First-principles data

formula	space group	theory	absorptive part of the interband relative permittivity at 3 eV	absorptive part of the interband relative permittivity at 5 eV
LaPtCuSn2	P21/m	r2SCAN	11	7.8